Simulation summary

rev-vdW-DF2 predicts that Y3TlZnAsP3 in R3m (remark: doubtful: it includes the strain energy of another functional's geometry) has an energy of mixing from Y3TlZnP4 and Y3TlZnAs4 in the P-43m structure of -1.460 meV/atom.